First-principles data

InAl7N8 in #8, Ag dopant on an In site (Ag_{In}), ordered phase of the alloy by HSE06 => photoluminescence linewidth at room temperature for recombination of a conduction-band electron with the defect in charge state -1 0.50 eV
zinc-blende BN, P dopant on a B site (P_{B}) by HSE06 (remark: a charge may not be stable) => emission linewidth at room temperature for hole capture by the +1 charge state 0.94 eV
monoclinic ZrO2, Fe in an interstitial position (Fe_{i}) by HSE06 (remark: a lower state may be missing; this method missed its lab check on levels) => photoluminescence linewidth at room temperature for recombination of a conduction-band electron with the defect in charge state +3 0.81 eV
rutile TiO2 in #136, Li in an interstitial position (Li_{i}) by HSE06 (remark: a lower state may be missing; this method missed its lab check on levels) => emission linewidth at room temperature for hole capture by the 0 charge state 0.67 eV
ScAl7N8 in #8, Re dopant on a Sc site (Re_{Sc}), ordered phase of the alloy by HSE06 => photoluminescence linewidth at room temperature for recombination of a conduction-band electron with the defect in charge state +2 0.61 eV
3C-SiC in F-43m, Re on Si's site by HSE06 => photoluminescence linewidth at room temperature for recombination of a conduction-band electron with the defect in charge state +2 0.45 eV
ZnInGaO4 in #160, W dopant on an In site (W_{In}) by HSE06 => emission linewidth at room temperature for hole capture by the +2 charge state 0.65 eV
zinc-blende ZnSe in F-43m, Si on Se's site by HSE06 => emission linewidth at room temperature for hole capture by the -1 charge state 0.35 eV
HfZrO4 in #4, Au dopant on a Zr site (Au_{Zr}), ordered phase of the alloy by DD-RSH-CAM => photoluminescence linewidth at room temperature for recombination of a conduction-band electron with the defect in charge state -1 0.84 eV
monoclinic HfO2 in #14, Mo dopant on a Hf site (Mo_{Hf}) by HSE06 => photoluminescence linewidth at room temperature for recombination of a conduction-band electron with the defect in charge state +1 0.73 eV
ferroelectric LiNbO3, Cr dopant on a Li site (Cr_{Li}) by HSE06 (remark: this method missed its lab check on levels) => photoluminescence linewidth at room temperature for recombination of a conduction-band electron with the defect in charge state +3 0.74 eV